Formula & System & Method & Remark & IIR per cell (E ⊥ surface) [km/mol] \\
\hline
hydroxylated monoclinic HfO2(001), with 7.6 bridging OH per nm² & band of the bend of OH bonded to two Hf (mixed with the antisymmetric Hf-O stretch of OH bonded to two Hf; the 5th highest in wavenumber of 5 such; one mode per cell) at the reacting site before the step O-H* + HfCl4 → O-HfCl3* + HCl, 1.1 nm² cell & rev-vdW-DF2 & not checked against measurements; less sure, as it couples to atoms that were held & 0.1 \\